| compound | space group | method | remark | result |
|---|---|---|---|---|
| Zr3TaN | Pm-3m | SCAN | - | density of states within about 0.2 eV of the Fermi level 0.596 states/eV per atom |
| AuGeSb | P2_13 | LDA | doubtful: it includes the strain energy of another functional's geometry | energy of formation -0.07 eV/atom |